Simulation summary

When a Si dangling bond (backed by three Si, a centre of the Pb family) with added SH near the interface of SiO2/Si(001) interface (model 3) (distance from interface 1 into the Si: 0.9 Å) is calculated with HSE06 hybrid DFT (remark: one site in one model; the site was built around H, so may be tight; a lower structure may be missing; not checked against measurements), the binding energy (positive if bound) relative to a free SH radical (charge 0 before and after) is 2.88 eV, the binding energy (positive if bound) relative to a free SH radical (Fermi level at the VBM of Si) is 2.88 eV, the binding energy (positive if bound) relative to a free SH radical (Fermi level at mid-gap of Si) is 2.88 eV and the binding energy (positive if bound) relative to a free SH radical (Fermi level at the CBM of Si) is 2.60 eV. We ran HISS on a Si dangling bond (backed by three Si) with added SH near the interface of HfO2 on Si(001) (in the silicon, 0.6 Å away from interface 1 with HfO2, top (001) face) (remark: one site in one model; a nearby site is lower; a lower state of another sort isn't counted; the site was built around H, so may be tight; a lower structure may be missing; not checked against measurements) and found that its binding energy (positive if bound) relative to a free SH radical (Fermi level at the VBM of Si) is 2.01 eV.